Simulation summary

At the r2SCAN+rVV10 level, the reaction OMe* + H* → MeOH (ligand's removal by adsorbed hydrogen; following MeOH → OMe* + H*) on Ta(110) clean surface (1.23 nm² surface cell) shows a zero-point energy correction to the activation energy of -0.01 eV and a zero-point vibrational contribution to the energy of reaction to the separated products of 0.06 eV. According to r2SCAN+rVV10, the etch step (*Ge)2(*GeI)GeI → the surface without it + GeI2(g) (GeI2 leaving, with its neighbour's I; once the site has reacted with 1 I2) on bare Ge(100) with tilted surface dimers in a p(2×2) arrangement (1.28 nm² surface cell) (remark: a structure isn't fully relaxed; the saddle covers only part of the step) has a ZPE correction to the activation energy of -0.03 eV. According to r2SCAN+rVV10, the etch step *PH2 + *PH → *P + PH3(g) (PH3 forming from PH2 and a neighbouring PH; once the site has reacted with 3 HF) on clean GaP(110) (1.25 nm² surface cell) (remark: the initial surface may have a lower form) has a ZPE correction to the activation barrier of -0.10 eV. At the r2SCAN+rVV10 level, the ligand transfer F* + SiCl2(CH3)2 → Cl* + SiFCl(CH3)2, which hands Cl to a top Zr atom (originally bonded to 6 F) on amorphous ZrF<sub>4</sub> (a-ZrF<sub>4</sub>) (1.39 nm² surface cell) (remark: one site of one small amorphous model) shows a difference in zero-point energy between the transition state and the adsorbed state (TS minus adsorbed) of -0.01 eV, a ΔZPE‡ (separated reactants → TS) of 0.03 eV, a ZPE correction to the adsorption energy before reaction of 0.04 eV and a zero-point energy correction to the reaction energy, from separated reactants to separated products of 0.01 eV. At the r2SCAN+rVV10 level, the etch step (*O)SiF3 + HF(g) + H2O(g) → *OH + H2O(g) + SiF4(g) (HF breaking the last Si-O back bond, with H2O as the proton's relay; once the site has reacted with 2 HF) on non-crystalline SiO<sub>2</sub> with free OH at an areal density of 1.4 nm⁻² (Si center with bond distances of 1.56, 1.57 and 1.58 Å to F and 1.59 Å to O before reaction, 1.59 Å bond cleaved, 1.45 nm² simulation cell) (remark: one patch of a glass that a learned potential made; one site of one small amorphous model; the surface is metastable, as it has a lower form) shows a zero-point energy term ΔZPE in the reaction barrier from the adsorbed state of -0.03 eV, a zero-point correction to the barrier measured from the separated reactants of 0.16 eV, a zero-point correction ΔE<sub>ZPE</sub> to the adsorption energy of the co-adsorbed reactant pair of 0.18 eV and a zero-point energy correction to the reaction energy from separated reactants to separated products of 0.08 eV. At the r2SCAN+rVV10 level, the reaction N-GaEt2* + NH3 + NH3 → N-GaEt(NH2)* + C2H6 + NH3 (co-reactant's ligand exchange; following N-H* + GaEt3 → N-GaEt2* + C2H6; the grafted Ga is bonded to one N and one NH2 of the surface) on β-Si<sub>3</sub>N<sub>4</sub>(0001) with NH<sub>2</sub> at 6.0 × 10¹⁴ cm⁻² and NH at 6.0 × 10¹⁴ cm⁻² (1.50 nm² supercell) shows a vibrational zero-point contribution to the energy barrier from the adsorbed state of -0.08 eV, a zero-point vibrational energy (ZPVE) correction to the transition state energy with respect to the isolated reactants of 0.05 eV and a zero-point correction to the co-adsorption energy of both molecules before reaction of 0.13 eV. According to r2SCAN+rVV10, the etch step (*N)(*O)2Si(NH2) + HCl(g) → (*N)(*O)SiCl(NH2) + *OH (HCl breaking the Si-O back bond) on non-crystalline Si<sub>2</sub>N<sub>2</sub>O with functional groups at areal densities of 1.7 nm⁻² (NH<sub>2</sub>), 3.4 nm⁻² (OH) and 3.4 nm⁻² (NH) (cleavage of the 1.63 Å bond of the Si initially coordinated by O at 1.63 and 1.64 Å and N at 1.71 and 1.72 Å, cell area 1.18 nm²) (remark: a proton is already shared or passed in the adsorbed state; one patch of a glass that a learned potential made; one site of one small amorphous model; the saddle covers only a later part of the step; the surface is metastable, as it has a lower form) has a zero-point energy term ΔZPE in the reaction barrier from the adsorbed state of 0.02 eV. According to r2SCAN+rVV10, the reaction H* + H* → H2(g) (recombinative desorption) at two bonded surface atoms (Ga-H and Bi-H) on otherwise adsorbate-free GaAs(110) surface (1.35 nm² surface cell) has a zero-point energy correction to the activation energy of -0.04 eV and a zero-point vibrational contribution to the energy of reaction to the separated products of -0.07 eV. According to r2SCAN+rVV10, the reaction GeH3(g) + H* → GeH4(g) (abstraction by a radical) at a surface Si atom on Si(111) surface with H termination (1.15 nm² surface cell) has a ZPE shift of the forward reaction barrier, from the adsorbed state of -0.06 eV, a difference in zero-point energy between the transition state and the separated reactants of -0.02 eV, a ZPE correction to the adsorption energy of the unreacted adsorbed state of 0.04 eV and a zero-point energy correction to the reaction energy from the separated reactants to the separated products of 0.05 eV. According to r2SCAN+rVV10, the etch step (*Ge)2(*SiH)Ge• + CH2F2(g) → (*Ge)2(*SiH)GeF + CH2F(g) (the dangling bond taking F from CH2F2) on (2×1) Si<sub>0.5</sub>Ge<sub>0.5</sub>(100) with one hydrogen atom chemisorbed on each atom of the surface dimers (1.22 nm² surface cell) (remark: one random arrangement of the alloy) has a zero-point energy term ΔZPE in the reaction barrier from the adsorbed state of -0.10 eV, a zero-point correction to the barrier measured from the separated reactants of -0.08 eV, a zero-point energy correction to the adsorption energy prior to reaction of 0.02 eV and a zero-point energy correction to the reaction energy from separated reactants to separated products of -0.17 eV. At the r2SCAN+rVV10 level, the ligand transfer Cl* + Zn(CH3)2 → CH3* + ZnCl(CH3), which hands CH3 to a top Cu atom (originally bonded to 3 Cl) on (110) facet of CuCl (1.60 nm² surface cell) (remark: the whole slab distorted, so it may not be the real surface) shows a difference in zero-point energy between the transition state and the adsorbed state (TS minus adsorbed) of -0.02 eV, a ΔZPE‡ (separated reactants → TS) of 0.02 eV and a ZPE correction to the adsorption energy before reaction of 0.04 eV. At the r2SCAN+rVV10 level, the reaction H2O(g) → OH* + H* (dissociative adsorption; OH goes to the Ga atom and H to the As atom) at the two atoms of one dimer (bare Ga and bare As) on clean (001) surface of GaAs in the c(4×4)α reconstruction (site: central dimer of a block, cell area: 1.28 nm²) shows a ZPE shift of the forward reaction barrier, from the adsorbed state of -0.16 eV, a difference in zero-point energy between the transition state and the separated reactants of -0.07 eV, a ZPE correction to the adsorption energy of the unreacted adsorbed state of 0.09 eV and a zero-point energy correction to the reaction energy from the separated reactants to the product of -0.03 eV. According to r2SCAN+rVV10, the reaction CH3* → CH2* + H* (decomposition of an adsorbed fragment; the group's H moves to a surface Ga atom that is two bonds from its site, and its C atom bonds to a surface Sb atom that is bonded to its site) at two bonded surface atoms (Ga-CH3 and Sb-H) on otherwise adsorbate-free GaSb(110) surface (1.58 nm² surface cell) (remark: a structure isn't fully relaxed) has a zero-point energy correction to the activation energy of -0.20 eV. According to r2SCAN+rVV10, the ligand transfer F* + CCl4 → Cl* + CFCl3, which hands Cl to the added Al atom (originally bonded to 5 F) on α-AlF<sub>3</sub>(01-12) with an added AlF<sub>3</sub> monomer (1.92 nm² surface cell) has a difference in zero-point energy between the transition state and the adsorbed state (TS minus adsorbed) of -0.03 eV, a ΔZPE‡ (separated reactants → TS) of 0.00 eV, a ZPE correction to the adsorption energy before reaction of 0.02 eV and a zero-point energy correction to the reaction energy, from separated reactants to separated products of 0.01 eV. According to r2SCAN+rVV10, the reaction Ta(NtBu)(NEt2)3 → Ta(NtBu)(NEt2)2* + NEt2* (dissociative adsorption) on bare α-Al2O3(0001) (1.37 nm² supercell) has a vibrational zero-point contribution to the energy barrier from the adsorbed state of -0.02 eV, a zero-point vibrational energy (ZPVE) correction to the transition state energy with respect to the isolated reactants of -0.01 eV, a ZPE correction to the pre-reaction adsorption energy of 0.01 eV and a zero-point correction to the reaction energy from the separated reactants to the product of -0.02 eV. According to r2SCAN+rVV10, the ligand transfer O* + COF2 → O-COF* + F*, which hands F to a top In atom (originally bonded to 5 O) on In<sub>2</sub>O<sub>3</sub> (bixbyite), (111) surface, no adsorbates (1.78 nm² surface cell) (remark: the saddle covers only a later part of the step) has a difference in zero-point energy between the transition state and the adsorbed state (TS minus adsorbed) of -0.01 eV and a ΔZPE‡ (separated reactants → TS) of 0.04 eV.